Computed values

According to r2SCAN+rVV10, TiCl4 adsorbed on bare tetragonal SrTiO3(001), SrO-ended (coverage 0.83 per nm², intact) (remark: the real surface's reconstruction is left out; a bond of the surface opens) has a shortest Cl-Sr bond length between adsorbate and surface of 2.94 Å, a shortest Ti-O bond length between adsorbate and surface of 1.70 Å and a largest-magnitude change in Ti-Cl bond length on adsorption (signed) of 0.182 Å.
At the r²SCAN level, fluorine substituting for carbon in 4H-SiC (4H polytype, charge 0, Cs symmetry, atom: the defect's F, with 1 Si as neighbours) shows a highest single-atom vibrational wavenumber with all other atoms frozen of 538 cm-1, an Einstein wavenumber along the intermediate principal axis (all other atoms fixed) of 265 cm-1 and a ν̃_E (softest axis, all other atoms fixed) of 237 cm-1.
At the r2SCAN+rVV10 level, a free-standing (100) film of 6 cation layers cut from polar orthorhombic (Pca21) Hf0.5Zr0.5O2 (polar axis c, Hf and Zr in alternate planes, with 1 HCl taken up on each face per 26 Å² cell) (remark: not checked against measurements) shows a mean Bader charge of the cations in cation layer 1 from the face the polarization points toward of 2.61 e, a mean Bader charge of the cations in cation layer 2 from the face the polarization points toward of 2.67 e, a mean Bader charge of the cations in cation layer 3 from the face the polarization points toward of 2.67 e, a mean Bader charge of the cations in cation layer 4 from the face the polarization points toward of 2.67 e, a mean Bader charge of the cations in cation layer 5 from the face the polarization points toward of 2.66 e and a mean Bader charge of the cations in cation layer 6 from the face the polarization points toward of 2.61 e.
At the ωB97M-V//ωB97X-D3(BJ) level, the gas-phase ion-pair formation e⁻ + RuCpMe → RuMe⁺ + Cp⁻ + e⁻ (remark: not checked against measurements; a ground state's spin is unsure) shows a 0 K thermochemical threshold energy of 9.58 eV.